DFT results

Q: What does Boltzmann equation in r2SCAN+rVV10 give for NiPtS2Br2 in P-3m1 (remark: without scattering by spins)?
A: The κL,max/κL,min (r2SCAN+vdW, 300 K) is 89.2, the worst-direction phonon thermal conductivity kph at 300 K (Boltzmann transport, r2SCAN) is 0.49 W/(m·K) and the κl,avg (300 K, phonon BTE, r2SCAN) is 29.52 W/(m·K).